DFT results

With DFT (PBEsol), we obtain for tetragonal InPdTiMg (#99) a formation energy per atom of -0.4 eV per atom.
With rMS-RPBEl, we obtain for orthorhombic Al₂SSe₂ (#44) an average electron effective mass of 0.39 m₀.
With hybrid DFT (HSE06), we obtain for a (100) slab of tetragonal GaAu₅Ba₂ (#107) (16.3 Å film) a work function Φ of 3.8 eV.
With DFT (PBEsol), we obtain for monoclinic GaAlCaBa₂P₄ (#8) a formation energy per atom of -0.9 eV per atom.
With DFT (r2SCAN), we obtain for a (110) slab of orthorhombic GaInAuCa (#36) (12.5 Å film) a D(E) averaged from about 0.2 eV below to about 0.2 eV above EF of 0.366 states/eV per atom.
Calculations on a (101̄0) slab of hexagonal OsZrAs (#189) (11.3 Å film) with DFT (r2SCAN) yield a work function Φ of 3.8 eV.
Calculations on a C substitutional on Sn in cubic ordered Sn₀.₃₇₅Ge₀.₆₂₅ (#215) (16.7% C) with DFT-LDA yield a D(E) averaged from about 0.4 eV below to about 0.4 eV above EF of 0.198 states/eV per atom.
With DFT (r2SCAN), we obtain for Rh substituting for Mg in wurtzite MgSe (P63mc) (1 in 24) a total spin magnetic moment of the cell of 3 Bohr magnetons and a largest local spin magnetic moment μ_spin of 1.857 Bohr magnetons.
With DFT (PBEsol), we obtain for a Hg substitutional on Al (site 5 of 5) in monoclinic Al₉Ni₂ (#14) (1 in 36) a D(E) averaged from about 0.4 eV below to about 0.4 eV above EF of 0.328 states/eV per atom.
Calculations on a Cs substitutional on Rb in orthorhombic ZrCdRbF₇ (#63) (1 in 4) with GW (G₀W₀@r2SCAN) yield a theoretical widest gap in the density of states around EF of 8.731 eV and a theoretical HOMO-LUMO gap of 8.731 eV.
Calculations on monoclinic V₂Ca₂O₇ (#12) with DFT (r2SCAN) yield a bulk elastic modulus of 79 GPa.
Calculations on monoclinic Mo₆FeVB₈ (#8) with DFT (PBEsol) yield a magnetic moment of 0.1 μ_B/atom.
Measurements on bulk V2Sr3O8 (rhombohedral, R-3m) find an optical gap of 3.85 eV (fundamental absorption boundary, optical absorption). Calculations on a (100) slab of monoclinic V₂Sr₃O₈ (#5) (4.4 Å film) with DFT (PBEsol) yield a theoretical band gap of 3.6 eV.
With WC, we obtain for a (110) slab of orthorhombic InZnZr₂ (#47) (9.9 Å film) a surface energy of 1.7 J m⁻².
With HISS, we obtain for a (110) slab of monoclinic CdPb₂SeTe₂ (#12) (12.5 Å film) a theoretical lowest direct band-gap energy E_dir of 1.762 eV.
With hybrid DFT (HSE06), we obtain for tetragonal Ni₃Cr (#123) a D(E) averaged from about 0.4 eV below to about 0.4 eV above EF of 0.813 states/eV per atom.